## AtCsMnO6 (P312), neutral copper interstitial, 27-atom cell
PBEsol results
computed gap between filled and empty levels: 0.000 eV

## NaAgC2 (P4/mmm)
PET-OMAD-S (machine-learned potential) results
elastic constant C44: 2.33 GPa
Poisson's ratio (Hill average): 0.292